Simulation summary

At the MACE-MPA-0 (machine-learned potential) level, orthorhombic IrRu2 (Immm, #71) shows a formation energy of 0.02 eV/atom.